First-principles data

one Cl2 molecule on free-standing monolayer h-BN with a triangular 16-atom hole (ten B and six N) whose 12 rim atoms are replaced by O, two-sided asymmetry of the relaxed defect, with one side defined as upper by rev-vdW-DF2 on r2SCAN+rVV10 geometries (remark: r2SCAN+rVV10 missed its lab check on the few such cases measured) -> adsorption energy (in its physisorption well on the way in from above, negative if bound) -0.237 eV
clean GaAs(001)-(2×4)β2, reaction InCl(g) → InCl* (adsorption of a growth species), surface cell area 2.55 nm² by HSE06-D3(BJ)//r2SCAN+rVV10 (remark: not checked against measurements) -> ΔE_ads (negative when energetically favorable) -1.88 eV